| formula | symmetry | theory | strongest infrared line [cm-1] | strongest infrared line's intensity [km/mol] | total infrared intensity [km/mol] | highest polar longitudinal frequency [cm-1] |
|---|---|---|---|---|---|---|
| α-Hg₃S₂Cl₂ | - | r2SCAN+rVV10 and r2SCAN | 122 | 421 | 1085 | 321 |
| wolframite-type ScNbO4 | P2/c | DFT-r2SCAN | 600 | 1386 | 9169 | 850 |
| NaCuZrS3 | Cmcm | DFT-r2SCAN | 147 | 1496 | 3477 | 341 |
| CsBa₂Nb₃O₁₀ | P4/mmm, #123 | DFT-r2SCAN | 184 | 5797 | 24250 | 947 |